Calculated properties

CHGNet 0.3.0 (machine-learned potential) gives Mg2GaHg5Te8 (P1) (close pair) a binding energy E$_b$ of the defect pair (negative for attraction) of 0.040 eV.

r2SCAN+rVV10 gives HfNi$_7$Mn$_8$ (Fd$\bar{3}$m) (large pair separation) (remark: doubtful) a binding energy E$_b$ of the defect pair (negative for attraction) of -0.069 eV.

PET-OMAD-S (machine-learned potential) gives Nb$_9$Pd$_{25}$Au$_2$ (Immm) (middle one of the dopant pairs) a binding energy E$_b$ of the defect pair (negative for attraction) of -0.007 eV.

HSE predicts that Ru$_4$BeSn$_7$ (Cm) (dopants on nearby sites) (remark: doubtful: it includes the strain energy of another functional's geometry) has a binding energy E$_b$ of the defect pair (negative for attraction) of -0.375 eV.

PET-OMat-S (machine-learned potential) gives Mg$_5$PbGe$_6$O$_{18}$ (P1) (dopants on nearby sites) a binding energy E$_b$ of the defect pair (negative for attraction) of -0.978 eV.

DFT-LDA predicts that Al$_{12}$GeP$_7$As$_2$Sb$_2$ (P1) (dopants on nearby sites) (remark: doubtful: it includes the strain energy of another functional's geometry) has a binding energy E$_b$ of the defect pair (negative for attraction) of -0.162 eV.

r²SCAN gives In8BiAs9 (P1) (close pair) (remark: doubtful) a binding energy E$_b$ of the defect pair (negative for attraction) of 0.016 eV.

r2SCAN+rVV10+SOC gives Zr$_6$V$_5$BiC$_2$ (R3m) (middle one of the dopant pairs) (remark: doubtful: it includes the strain energy of another functional's geometry) a binding energy E$_b$ of the defect pair (negative for attraction) of 0.114 eV.

r2SCAN+SOC gives a 2D form of Ta$_3$Mo$_3$S$_5$NSe$_6$ (large pair separation) (remark: doubtful: it includes the strain energy of another functional's geometry) a binding energy E$_b$ of the defect pair (negative for attraction) of -0.198 eV.

r²SCAN predicts that Hg6Zn3TeS5Se3 (P1) (middle pair) (remark: doubtful: the reference from which the result counts may be unsound) has a binding energy E$_b$ of the defect pair (negative for attraction) of -0.043 eV.

HSE gives Ga$_{13}$Si$_2$Al$_5$B$_5$As$_{25}$ (P1) (large pair separation) (remark: doubtful: it includes the strain energy of another functional's geometry) a binding energy E$_b$ of the defect pair (negative for attraction) of 0.206 eV.

TM gives W$_9$Mo$_2$Si$_{16}$ (C2) (middle one of the dopant pairs) (remark: doubtful: it includes the strain energy of another functional's geometry) a binding energy E$_b$ of the defect pair (negative for attraction) of -1.329 eV.

rVV10 predicts that Mo₂TiWSe₇S (P1, #1) (dopant pair: middle) (remark: doubtful: the reference from which the result counts may be unsound) has a binding energy E$_b$ of the defect pair (negative for attraction) of 0.070 eV.

B3LYP gives Ge$_3$Bi$_{10}$Se$_2$Te$_{21}$ (P3) (dopants on nearby sites) (remark: doubtful: it includes the strain energy of another functional's geometry) a binding energy E$_b$ of the defect pair (negative for attraction) of -0.246 eV.

PET-OMAD-S (machine-learned potential) predicts that ordered Mg$_{0.25}$Zn$_{0.625}$Cd$_{0.125}$Se (P$\bar{4}$2m) (middle one of the dopant pairs) has a binding energy E$_b$ of the defect pair (negative for attraction) of -0.041 eV.

vdW-DF2 predicts that Ca$_6$Mg$_3$Cu$_{10}$Au$_2$Ga$_9$ (P2) (large pair separation) (remark: doubtful: it includes the strain energy of another functional's geometry) has a binding energy E$_b$ of the defect pair (negative for attraction) of -0.515 eV.

DFT-LDA predicts that Ti$_5$NbNi$_6$Ag$_3$ (Cmmm) (middle one of the dopant pairs) (remark: doubtful: it includes the strain energy of another functional's geometry) has a binding energy E$_b$ of the defect pair (negative for attraction) of -0.037 eV.

HSE predicts that Mg$_7$AgSi$_4$ (P$\bar{1}$) (dopants on nearby sites) (remark: doubtful: it includes the strain energy of another functional's geometry) has a binding energy E$_b$ of the defect pair (negative for attraction) of 0.104 eV.

BEEF-vdW predicts that Mn$_6$Co$_6$WGe$_5$ (P$\bar{6}$2m) (large pair separation) (remark: doubtful: it includes the strain energy of another functional's geometry) has a binding energy E$_b$ of the defect pair (negative for attraction) of 0.030 eV.

PET-OMAD-S (machine-learned potential) gives Cd4GaP7 (P1) (middle pair) a binding energy E$_b$ of the defect pair (negative for attraction) of -0.053 eV.

HSE predicts that Sn$_5$PbSiO$_8$ (P1) (dopants on nearby sites) (remark: doubtful: the cells may differ in a second way, such as a distortion that only some of them made, so their differences needn't come from the stated change) has a binding energy E$_b$ of the defect pair (negative for attraction) of -0.431 eV.

CHGNet 0.3.0 (machine-learned potential) gives Hg$_2$B$_{23}$P$_{10}$As$_{10}$Sb$_5$ (P1) (dopants on nearby sites) a binding energy E$_b$ of the defect pair (negative for attraction) of -0.461 eV.

SevenNet-0 (machine-learned potential) gives Sr$_4$CaB$_3$PN$_5$ (Pm) (large pair separation) (remark: doubtful: the cells may differ in a second way, such as a distortion that only some of them made, so their differences needn't come from the stated change) a binding energy E$_b$ of the defect pair (negative for attraction) of -0.872 eV.

rMS-RPBEl gives Ti$_7$FeIn$_4$N$_4$ (C2/m) (dopants on nearby sites) (remark: doubtful: it includes the strain energy of another functional's geometry) a binding energy E$_b$ of the defect pair (negative for attraction) of 0.179 eV.